DFT results

Calculations on tetragonal Pd2AgAl (P4/mmm, tetragonal) with DFT-r2SCAN yield an average volume of palladium atoms by Bader partitioning of 19.1 Å³, an average volume of silver atoms by Bader partitioning of 16.5 Å³ and an average volume of aluminum atoms by Bader partitioning of 5.6 Å³.